r2SCAN run on C4H7BrINTe2 in Cc, at 9 GPa finished: volume per atom = 12.1 Å³ per atom
PET-OMat-S (machine-learned potential) run on hexagonal ordered Hg0.5Zn0.5Te in P6_3mc, no. 186 finished: arithmetic mean of the Voigt and Reuss shear moduli = 15.88 GPa, polycrystalline Young's modulus (Hill) = 41.73 GPa, C11 = 57.95 GPa, C12 = 29.29 GPa, C13 = 23.14 GPa, C33 = 69.97 GPa
SCAN0 run on tetragonal AgRaSCl in P4/nmm, no. 129 (remark: doubtful: differences from other cells or methods may come from unequal k-meshes, smearings or other settings) finished: calculated band-gap energy = 3.24 eV
M06-SX run on tetragonal CuGaSe2 (copper gallium diselenide) in P4_2/m, no. 84 finished: calculated minimum direct band gap = 3.909 eV, median photon energy of the optical transitions = 7.463 eV [experiment: CuGaSe2 (chalcopyrite, I-42d): band gap 1.72 eV]
SOGGA run on tetragonal ZnPt2Fe in P4/mmm, no. 123, (001) plane strained biaxially by +2.4% finished: net magnetization = 0.88 μB/atom
LDA run on tetragonal Sn2CaS3 in I4/mmm, no. 139 (remark: doubtful: the gap is so narrow that the bands may be inverted) finished: harmonic average of the effective mass of holes over crystal directions = 0.079 m_0
PBEsol run on cubic WCdBa2O6 in Fm-3m, no. 225, in the Ba2ZnWO6 lattice finished: bulk modulus B = 206 GPa
PBEsol run on hexagonal PdRhMg4Ge2 in P-6m2, no. 187 finished: volume per atom = 17.3 Å³ per atom